Computed values

Crystal & Symmetry & Theory & Remark & Highest zone-center phonon [cm-1] \\
\hline
ZnSe$_{2}$S & Ama2, no. 40 & r2SCAN & without LO-TO splitting & 345 \\
ordered ZnTe$_{0.25}$S$_{0.75}$ & P$\bar{4}$3m, no. 215 & r2SCAN & without LO-TO splitting & 291 \\